We ran HISS on O vacancy with 2 added F atoms near the monoclinic HfO2(001)/amorphous SiO2 interface (0.7 Å from interface 1, on the monoclinic HfO2 side) (remark: one site in one model; a metastable level in HSE06; includes a wider rearrangement of the stack; involves a charge at which the stack's own anions bond to each other; the same calculation in HSE06 missed its lab check) and found that its E(+2/+1) − E_v, m-HfO2 is 1.64 eV.